Relaxed structures from a DFT study of Ni on Ga's site at the As core of the Lomer edge dislocation in GaAs (F-43m)

They can include metastable forms and reference structures, such as a clean host or a free molecule. Learned potentials proposed many of the starting structures, and made any amorphous part.

The defect in the dipole's cell (As280Ga279Ni, charge -1, net moment 2 μB), relaxed in r2SCAN:
560
Lattice="19.9079 -20.1493 -2.0116 19.9108 20.1493 1.9971 0 0 16.0337" pbc="T T T"
Ga 19.955 -18.002 -0.007
As 22.049 -16.563 -0.008
As 18.077 -16.511 -0.007
Ga 24.437 -12.278 -0.008
Ga 20.443 -12.249 -0.007
Ga 16.545 -12.147 -0.005
Ga 12.63 -11.986 -0.004
As 26.513 -10.877 -0.008
As 18.531 -10.757 -0.006
As 22.455 -10.81 -0.008
As 10.615 -10.679 -0.004
As 14.637 -10.684 -0.005
Ga 8.633 -6.678 -0.003
Ga 12.597 -6.678 -0.005
Ga 16.497 -6.567 -0.005
Ga 20.369 -6.475 -0.008
Ga 24.387 -6.46 -0.008
Ga 28.514 -6.335 0.001
Ga 32.537 -6.335 0
As 10.614 -5.365 -0.003
As 6.728 -5.226 -0.003
As 14.502 -5.227 -0.004
As 18.352 -5.039 -0.006
As 22.316 -5.027 -0.007
As 26.359 -4.97 0.001
As 34.69 -4.971 -0.001
Ga 9.398 -1.239 -0.004
Ga 11.832 -1.239 -0.003
Ga 5.557 -0.821 -0.001
Ga 15.673 -0.821 -0.006
Ga 1.546 -0.741 0
Ga 19.684 -0.741 -0.007
Ga 23.719 -0.696 -0.006
Ga 27.803 -0.657 0.025
Ga 33.244 -0.658 0.025
Ga 37.33 -0.696 -0.011
As 30.525 -4.792 0.122
As 19.562 -19.402 1.998
Ga 18.294 -15.097 1.997
Ga 22.262 -15.139 1.997
As 20.331 -13.672 1.997
As 24.35 -13.733 1.996
As 16.475 -13.524 1.999
Ga 18.531 -9.362 1.998
Ga 22.459 -9.363 1.996
Ga 26.511 -9.38 1.995
Ga 30.525 -9.382 1.994
Ga 10.615 -9.337 2.001
Ga 14.626 -9.337 1.999
As 8.606 -8.021 2.002
As 12.623 -8.02 2
As 16.577 -7.936 1.999
As 20.47 -7.9 1.997
As 24.465 -7.925 1.995
As 28.512 -7.861 1.994
Ga 10.615 -4.032 2.001
Ga 6.847 -3.865 2.002
Ga 14.384 -3.865 2
Ga 18.153 -3.625 1.998
Ga 22.117 -3.594 1.996
Ga 26.208 -3.489 1.994
Ga 34.841 -3.49 1.993
Ni 30.523 -3.233 1.993
As 8.792 -2.514 2.001
As 12.438 -2.515 2.001
As 5.126 -2.214 2.003
As 16.105 -2.213 1.998
As 20.036 -2.147 1.997
As 24.033 -2.115 1.996
As 28.232 -2.076 1.994
As 32.817 -2.078 1.994
As 37.015 -2.115 1.991
Ga 8.186 1.913 2.002
Ga 13.045 1.913 1.999
Ga 4.059 2.101 2.004
Ga 17.173 2.101 1.998
Ga 21.185 2.148 1.997
Ga 25.121 2.201 1.996
Ga 35.93 2.201 1.991
Ga 28.793 2.663 1.995
Ga 32.257 2.663 1.993
As 10.616 3.111 2.001
As 6.244 3.471 2.002
As 14.987 3.47 2
As 19.09 3.587 1.998
As 23.062 3.638 1.997
As 26.77 3.922 1.995
As 34.28 3.922 1.992
As 30.525 4.264 1.994
Ga 8.604 7.728 2.002
Ga 12.629 7.728 2.001
Ga 16.704 7.871 1.999
Ga 20.698 7.9 1.997
Ga 24.595 8.003 1.996
Ga 28.511 8.163 1.994
As 10.616 9.252 2.003
As 14.627 9.272 2.002
As 18.686 9.338 1.999
As 22.609 9.393 1.996
As 26.503 9.465 1.995
Ga 24.645 13.583 1.995
Ga 16.755 13.688 2.001
Ga 20.772 13.673 1.998
As 18.825 15.122 1.999
As 22.788 15.11 1.997
As 30.526 -4.792 3.867
Ga 19.954 -18.003 4.002
As 22.048 -16.563 4.001
As 18.075 -16.513 4.001
Ga 24.437 -12.278 4
Ga 20.443 -12.249 4.001
Ga 16.545 -12.147 4.003
Ga 12.63 -11.986 4.003
As 26.513 -10.877 3.997
As 18.531 -10.757 4.003
As 22.455 -10.811 4
As 10.615 -10.68 4.005
As 14.636 -10.684 4.003
Ga 8.633 -6.678 4.006
Ga 12.597 -6.678 4.004
Ga 16.497 -6.567 4.004
Ga 20.368 -6.476 4.001
Ga 24.387 -6.46 3.998
Ga 28.513 -6.335 3.986
Ga 32.537 -6.336 3.986
As 10.615 -5.365 4.005
As 6.728 -5.226 4.006
As 14.502 -5.227 4.004
As 18.352 -5.039 4.002
As 22.316 -5.027 3.999
As 26.359 -4.97 3.988
As 34.69 -4.971 3.986
Ga 9.398 -1.239 4.005
Ga 11.832 -1.239 4.005
Ga 5.557 -0.821 4.008
Ga 15.673 -0.821 4.003
Ga 1.546 -0.741 4.008
Ga 19.685 -0.741 4.002
Ga 23.719 -0.697 3.998
Ga 27.803 -0.657 3.962
Ga 33.246 -0.657 3.961
Ga 37.33 -0.696 3.993
As 7.753 0.531 4.007
As 13.477 0.531 4.003
As 3.683 0.697 4.008
As 17.548 0.697 4.002
As 21.576 0.748 4.001
As 25.616 0.816 3.998
As 35.434 0.816 3.992
As 29.277 1.316 3.993
As 31.772 1.316 3.992
Ga 10.616 4.64 4.005
Ga 6.407 4.915 4.007
Ga 14.826 4.915 4.004
Ga 18.878 5.011 4.002
Ga 22.846 5.052 4.001
Ga 26.679 5.296 3.997
Ga 34.372 5.296 3.995
Ga 30.526 5.565 3.995
As 8.583 6.22 4.006
As 12.649 6.22 4.005
As 16.79 6.416 4.003
As 20.81 6.477 4.002
As 24.665 6.625 3.999
As 28.516 6.829 3.998
As 32.534 6.829 3.996
Ga 14.631 10.769 4.004
Ga 18.682 10.786 4.003
Ga 22.61 10.788 4
Ga 26.515 10.811 3.999
As 16.676 12.224 4.004
As 20.671 12.249 4.002
As 24.564 12.213 4
As 12.629 12.288 4.005
Ga 22.988 16.524 4.001
Ga 19.025 16.556 4.003
As 21.105 18.002 4.001
Ga 30.525 -3.399 5.938
As 19.556 -19.404 6.006
Ga 18.293 -15.099 6.006
Ga 22.261 -15.139 6.005
As 20.329 -13.673 6.005
As 24.349 -13.734 6.003
As 16.474 -13.525 6.007
Ga 18.53 -9.363 6.007
Ga 22.458 -9.364 6.004
Ga 26.509 -9.381 5.998
Ga 30.525 -9.387 6
Ga 10.615 -9.337 6.009
Ga 14.625 -9.338 6.008
As 8.606 -8.021 6.01
As 12.623 -8.021 6.008
As 16.576 -7.937 6.008
As 20.469 -7.901 6.005
As 24.465 -7.926 6.001
As 28.515 -7.86 5.988
Ga 10.615 -4.031 6.009
Ga 6.845 -3.865 6.01
Ga 14.386 -3.865 6.008
Ga 18.158 -3.625 6.006
Ga 22.13 -3.595 6.003
Ga 26.226 -3.522 5.993
Ga 34.825 -3.523 5.991
As 8.791 -2.513 6.009
As 12.439 -2.515 6.01
As 5.122 -2.214 6.011
As 16.108 -2.214 6.007
As 20.045 -2.148 6.005
As 24.057 -2.118 6.002
As 36.993 -2.118 5.997
As 28.224 -2.029 5.991
As 32.827 -2.029 5.989
Ga 8.185 1.913 6.011
Ga 13.046 1.913 6.008
Ga 4.058 2.1 6.013
Ga 17.174 2.101 6.006
Ga 21.186 2.147 6.005
Ga 25.125 2.199 6.002
Ga 35.926 2.199 5.996
Ga 28.791 2.663 5.991
Ga 32.259 2.663 5.99
As 10.616 3.111 6.009
As 6.243 3.471 6.011
As 14.988 3.47 6.008
As 19.092 3.586 6.007
As 23.065 3.636 6.005
As 26.771 3.923 6.001
As 34.28 3.923 5.999
As 30.525 4.262 5.997
Ga 8.604 7.728 6.01
Ga 12.629 7.728 6.009
Ga 16.704 7.871 6.007
Ga 20.699 7.9 6.006
Ga 24.596 8.003 6.004
Ga 28.511 8.163 6.002
As 10.616 9.253 6.008
As 14.627 9.272 6.007
As 18.686 9.338 6.007
As 22.61 9.393 6.004
As 26.504 9.465 6.004
Ga 24.645 13.583 6.004
Ga 16.755 13.689 6.007
Ga 20.772 13.674 6.006
As 18.825 15.122 6.005
As 22.788 15.11 6.005
Ga 19.951 -18.004 8.01
As 22.046 -16.564 8.009
As 18.073 -16.514 8.01
Ga 24.436 -12.278 8.007
Ga 20.442 -12.25 8.01
Ga 16.544 -12.148 8.011
Ga 12.629 -11.989 8.013
As 26.513 -10.876 8.004
As 18.53 -10.758 8.011
As 22.454 -10.811 8.008
As 10.615 -10.681 8.013
As 14.635 -10.685 8.012
Ga 8.633 -6.678 8.014
Ga 12.597 -6.678 8.012
Ga 16.497 -6.567 8.012
Ga 20.369 -6.476 8.009
Ga 24.382 -6.466 8.006
Ga 28.474 -6.378 8
Ga 32.576 -6.378 8
As 10.614 -5.364 8.013
As 6.728 -5.226 8.014
As 14.503 -5.227 8.012
As 18.353 -5.039 8.01
As 22.318 -5.027 8.008
As 26.358 -4.975 8.004
As 34.691 -4.975 8.002
As 30.525 -4.854 7.99
Ga 9.398 -1.238 8.013
Ga 11.833 -1.239 8.014
Ga 5.554 -0.822 8.016
Ga 15.676 -0.821 8.011
Ga 1.541 -0.743 8.016
Ga 19.69 -0.743 8.01
Ga 23.728 -0.702 8.006
Ga 37.322 -0.702 8.002
Ga 27.822 -0.635 7.997
Ga 33.228 -0.635 7.995
As 7.751 0.53 8.015
As 13.479 0.531 8.012
As 3.679 0.696 8.017
As 17.551 0.696 8.01
As 21.583 0.745 8.009
As 25.623 0.814 8.007
As 35.428 0.814 8.002
As 29.281 1.335 8.004
As 31.769 1.335 8.003
Ga 10.616 4.639 8.014
Ga 6.406 4.914 8.015
Ga 14.826 4.914 8.012
Ga 18.879 5.01 8.011
Ga 22.848 5.05 8.009
Ga 26.68 5.296 8.005
Ga 34.371 5.296 8.003
Ga 30.526 5.562 8.002
As 8.582 6.219 8.013
As 12.649 6.219 8.012
As 16.791 6.415 8.011
As 20.811 6.476 8.01
As 24.666 6.625 8.008
As 28.518 6.827 8.006
As 32.533 6.827 8.004
Ga 14.633 10.767 8.009
Ga 18.683 10.785 8.011
Ga 22.611 10.787 8.009
Ga 26.515 10.811 8.008
As 16.676 12.223 8.01
As 20.671 12.248 8.01
As 24.565 12.213 8.008
As 12.627 12.288 7.999
Ga 22.983 16.524 8.009
Ga 19.011 16.554 8.009
As 21.096 18.001 8.009
As 19.556 -19.404 10.015
Ga 18.293 -15.099 10.014
Ga 22.261 -15.139 10.013
As 20.329 -13.673 10.014
As 24.349 -13.733 10.012
As 16.474 -13.525 10.016
Ga 18.53 -9.363 10.015
Ga 22.457 -9.365 10.013
Ga 26.504 -9.389 10.011
Ga 30.525 -9.397 10.01
Ga 10.615 -9.337 10.018
Ga 14.625 -9.338 10.016
As 8.606 -8.021 10.018
As 12.623 -8.02 10.016
As 16.576 -7.937 10.016
As 20.47 -7.901 10.014
As 24.464 -7.927 10.012
As 28.512 -7.871 10.011
Ga 10.615 -4.031 10.018
Ga 6.845 -3.864 10.018
Ga 14.386 -3.865 10.017
Ga 18.16 -3.626 10.014
Ga 22.132 -3.597 10.013
Ga 26.224 -3.525 10.011
Ga 34.826 -3.525 10.009
Ga 30.525 -3.37 10.009
As 8.791 -2.513 10.017
As 12.439 -2.515 10.018
As 5.121 -2.215 10.02
As 16.109 -2.214 10.015
As 20.047 -2.148 10.014
As 24.059 -2.119 10.013
As 36.991 -2.119 10.008
As 28.223 -2.027 10.011
As 32.827 -2.027 10.009
Ga 8.184 1.912 10.019
Ga 13.047 1.912 10.016
Ga 4.056 2.1 10.021
Ga 17.176 2.1 10.014
Ga 21.189 2.145 10.014
Ga 25.128 2.198 10.013
Ga 35.923 2.199 10.008
Ga 28.792 2.67 10.011
Ga 32.258 2.669 10.01
As 10.615 3.111 10.018
As 6.242 3.47 10.019
As 14.989 3.47 10.016
As 19.094 3.586 10.015
As 23.067 3.634 10.014
As 26.77 3.925 10.011
As 34.28 3.925 10.009
As 30.525 4.268 10.01
Ga 8.602 7.726 10.017
Ga 12.631 7.726 10.016
Ga 16.704 7.87 10.015
Ga 20.699 7.899 10.014
Ga 24.596 8.002 10.012
Ga 28.512 8.16 10.011
As 10.616 9.251 10.015
As 14.627 9.272 10.014
As 18.687 9.338 10.015
As 22.611 9.392 10.013
As 26.505 9.464 10.012
Ga 24.644 13.583 10.012
Ga 16.76 13.682 10.015
Ga 20.772 13.673 10.014
As 18.823 15.122 10.014
As 22.787 15.11 10.013
Ga 19.954 -18.003 12.018
As 22.048 -16.563 12.017
As 18.075 -16.513 12.018
Ga 24.436 -12.278 12.017
Ga 20.442 -12.25 12.018
Ga 16.544 -12.147 12.02
Ga 12.63 -11.987 12.022
As 26.513 -10.876 12.018
As 18.531 -10.757 12.019
As 22.454 -10.811 12.017
As 10.615 -10.68 12.022
As 14.636 -10.684 12.02
Ga 8.633 -6.678 12.023
Ga 12.597 -6.678 12.021
Ga 16.497 -6.567 12.02
Ga 20.369 -6.476 12.018
Ga 24.382 -6.466 12.017
Ga 28.473 -6.378 12.021
Ga 32.577 -6.379 12.02
As 10.614 -5.365 12.022
As 6.728 -5.226 12.022
As 14.503 -5.227 12.021
As 18.353 -5.039 12.019
As 22.318 -5.027 12.018
As 26.358 -4.974 12.019
As 34.691 -4.975 12.017
As 30.525 -4.854 12.029
Ga 9.398 -1.238 12.022
Ga 11.833 -1.239 12.022
Ga 5.554 -0.822 12.024
Ga 15.676 -0.821 12.019
Ga 1.541 -0.743 12.025
Ga 19.69 -0.743 12.019
Ga 23.728 -0.702 12.019
Ga 37.322 -0.702 12.014
Ga 27.822 -0.635 12.026
Ga 33.228 -0.635 12.024
As 7.751 0.53 12.024
As 13.479 0.53 12.02
As 3.679 0.696 12.025
As 17.551 0.696 12.018
As 21.583 0.745 12.018
As 25.623 0.814 12.019
As 35.428 0.814 12.014
As 29.28 1.335 12.018
As 31.769 1.335 12.017
Ga 10.616 4.639 12.022
Ga 6.405 4.915 12.023
Ga 14.826 4.914 12.02
Ga 18.879 5.01 12.019
Ga 22.848 5.05 12.018
Ga 26.68 5.296 12.018
Ga 34.371 5.295 12.016
Ga 30.525 5.562 12.019
As 8.582 6.22 12.022
As 12.649 6.219 12.021
As 16.79 6.416 12.02
As 20.811 6.476 12.018
As 24.665 6.625 12.017
As 28.517 6.827 12.017
As 32.533 6.827 12.015
Ga 14.637 10.76 12.021
Ga 18.684 10.784 12.02
Ga 22.611 10.787 12.017
Ga 26.515 10.811 12.016
As 16.677 12.222 12.02
As 20.671 12.248 12.018
As 24.565 12.213 12.016
As 12.629 12.278 12.021
Ga 22.981 16.523 12.018
Ga 19.01 16.553 12.019
As 21.094 18.001 12.018
As 19.563 -19.402 14.022
Ga 18.294 -15.097 14.023
Ga 22.262 -15.139 14.022
As 20.33 -13.672 14.022
As 24.349 -13.733 14.021
As 16.475 -13.524 14.024
Ga 18.531 -9.363 14.023
Ga 22.458 -9.364 14.021
Ga 26.509 -9.381 14.024
Ga 30.525 -9.387 14.021
Ga 10.615 -9.337 14.026
Ga 14.626 -9.338 14.024
As 8.606 -8.021 14.027
As 12.623 -8.02 14.025
As 16.576 -7.937 14.024
As 20.47 -7.901 14.022
As 24.465 -7.926 14.022
As 28.514 -7.86 14.034
Ga 10.615 -4.032 14.026
Ga 6.845 -3.865 14.027
Ga 14.386 -3.865 14.025
Ga 18.158 -3.626 14.023
Ga 22.13 -3.595 14.023
Ga 26.226 -3.521 14.029
Ga 34.825 -3.522 14.028
As 8.791 -2.513 14.026
As 12.439 -2.515 14.026
As 5.122 -2.214 14.029
As 16.108 -2.214 14.024
As 20.045 -2.148 14.023
As 24.056 -2.118 14.024
As 36.993 -2.118 14.019
As 28.224 -2.029 14.031
As 32.826 -2.03 14.03
Ga 8.185 1.913 14.027
Ga 13.046 1.913 14.024
Ga 4.058 2.1 14.029
Ga 17.174 2.1 14.022
Ga 21.186 2.147 14.022
Ga 25.125 2.199 14.024
Ga 35.926 2.199 14.02
Ga 28.791 2.663 14.031
Ga 32.259 2.663 14.03
As 10.616 3.111 14.026
As 6.243 3.471 14.027
As 14.988 3.47 14.024
As 19.092 3.586 14.023
As 23.065 3.636 14.022
As 26.77 3.923 14.022
As 34.28 3.922 14.02
As 30.525 4.262 14.024
Ga 8.602 7.726 14.027
Ga 12.631 7.726 14.026
Ga 16.704 7.871 14.025
Ga 20.699 7.9 14.022
Ga 24.596 8.002 14.021
Ga 28.511 8.163 14.02
As 10.616 9.251 14.029
As 14.627 9.273 14.028
As 18.686 9.338 14.024
As 22.61 9.393 14.021
As 26.504 9.465 14.02
Ga 24.644 13.583 14.02
Ga 16.76 13.682 14.026
Ga 20.772 13.673 14.023
As 18.823 15.122 14.024
As 22.787 15.11 14.022
Ga 30.526 -3.402 14.081
As 7.753 0.531 16.032
As 13.477 0.531 16.029
As 3.683 0.697 16.033
As 17.547 0.697 16.027
As 21.576 0.747 16.026
As 25.617 0.816 16.028
As 35.434 0.815 16.023
As 29.277 1.316 16.029
As 31.772 1.316 16.028
Ga 10.616 4.639 16.03
Ga 6.406 4.915 16.032
Ga 14.826 4.914 16.029
Ga 18.878 5.01 16.027
Ga 22.846 5.052 16.026
Ga 26.679 5.296 16.026
Ga 34.371 5.296 16.023
Ga 30.526 5.565 16.025
As 8.583 6.219 16.031
As 12.649 6.219 16.03
As 16.79 6.415 16.029
As 20.81 6.477 16.027
As 24.665 6.625 16.025
As 28.516 6.829 16.024
As 32.534 6.829 16.023
Ga 14.633 10.768 16.034
Ga 18.683 10.784 16.028
Ga 22.61 10.787 16.025
Ga 26.515 10.811 16.025
As 16.676 12.223 16.031
As 20.671 12.248 16.027
As 24.564 12.213 16.025
As 12.626 12.289 16.044
Ga 22.983 16.523 16.027
Ga 19.012 16.554 16.03
As 21.096 18.001 16.027
